Simulation summary

1. a-In-Ga-O (In:Ga = 1:5) containing an O_i defect, site hosting a peroxo group at defect charge 0, each O bound to two Ga (2.00, 2.09 Å for one and 1.87, 1.99 Å for the other), Fermi level at the bottom of the conduction band, with respect to 1/2 O2: DFT-HSE06 (remark: a learned potential made the glass; not checked against measurements, and a related check on crystals missed; a single hole may be bound too weakly; one site in one model) formation energy (charge -1) 0.35 eV
2. CCHCHCC adsorbed on η2-CuAl(001) terminated by Al and Cu (axes b < c < a): optB88-vdW//rev-vdW-DF2 (remark: the same calculation in rev-vdW-DF2 missed its lab check) formation energy (against CH4(g) and H2(g)) 7.04 eV
3. interstitial C near the interface of SiO2 on Si3N4, 1.3 Å into the amorphous SiO2 from interface 2, bonded to 1 N + 1 O + 1 Si at charge +2, bonded to 1 O + 2 Si at charge -2, Fermi level at the VBM of amorphous Si3N4, against graphite: DFT-HSE06 (remark: one site in one model; its depth differs with its charge; not checked against measurements) formation energy (charge +2) 2.74 eV, formation energy (charge +1) 3.25 eV
4. N_O point defect close to the interface of amorphous Al2O3 on amorphous InGaZn4O7, 0.8 Å into the amorphous Al2O3 from interface 1, at a site bonded to 2 Al + 1 Zn, Fermi level at the VBM of amorphous InGaZn4O7, against N2 molecules and O2 molecules: HISS (remark: one site in one model; not checked against measurements) formation energy (charge +1) 4.25 eV, formation energy (charge 0) 4.95 eV, formation energy (charge -1) 7.86 eV